Formula, System, Theory, Remark, C_Q(¹⁷O) [MHz]
amorphous InGaZnO4 of low density (4.75 g/cm³), "O atom (bonded to 2 In and 1 Ga; 3.39 Å from the defect) at an O vacancy holding one H (charge -1; as H on metal; the missing O was bonded to 2 In and 1 Ga; nearest metals Ga at 1.7 Å, In at 2.6 Å, Ga at 3.2 Å, Zn at 3.3 Å and In at 3.5 Å)", LAK on r2SCAN geometries, "such values missed their lab check; a learned potential made the glass; it may ionize in a larger cell; metals trap two of the electrons, and in HSE06 such forms are almost never as stable as charge +1; the sign means little, as η is near 1", 4.63